First-principles data

We ran HSE06 on monoclinic NpTl3Br7 (Cm) and found that its calculated minimum vertical gap between the valence and conduction bands is 2.01 eV.